Computed values

[isotropic Eliashberg theory in r2SCAN] tungsten diarsenide (C2/m, No. 12): isotropic Eliashberg T_c (r2SCAN) = 1.7 K
[isotropic Eliashberg theory in r2SCAN] HfZrCu2Ga2 (P-6m2): isotropic Eliashberg T_c (r2SCAN) = 0.0 K
[isotropic Eliashberg theory in r2SCAN] half-Heusler MgPdSb: isotropic Eliashberg T_c (r2SCAN) = 0.0 K
[isotropic Eliashberg theory in r2SCAN] TiNb₃C₄ (Cmmm, No. 65): isotropic Eliashberg T_c (r2SCAN) = 11.0 K
[isotropic Eliashberg theory in r2SCAN] Ti₂InC MAX phase: isotropic Eliashberg T_c (r2SCAN) = 0.0 K; vs experiment: superconducting temperature = 3.1 K
[isotropic Eliashberg theory in r2SCAN] Sc2Pt3Al5 (Cmc21): isotropic Eliashberg T_c (r2SCAN) = 0.4 K
[isotropic Eliashberg theory in r2SCAN] Ti₄AlN₂ (Cmcm, No. 63): isotropic Eliashberg T_c (r2SCAN) = 0.2 K
[isotropic Eliashberg theory in r2SCAN] NbSn₂ (P6₂22, No. 180): isotropic Eliashberg T_c (r2SCAN) = 4.7 K; vs experiment: NbSn2 (Fddd): superconducting temperature = 2.6 K
[isotropic Eliashberg theory in r2SCAN] IrAl₃ (P6₃/mmc, No. 194): isotropic Eliashberg T_c (r2SCAN) = 2.0 K
[isotropic Eliashberg theory in r2SCAN] W3NiB3 (Cmcm): isotropic Eliashberg T_c (r2SCAN) = 0.0 K
[isotropic Eliashberg theory in r2SCAN] Ba₁₂Pd₅Cu (C2/m, No. 12): isotropic Eliashberg T_c (r2SCAN) = 0.0 K
[isotropic Eliashberg theory in r2SCAN] rock-salt scandium monocarbide: isotropic Eliashberg T_c (r2SCAN) = 7.0 K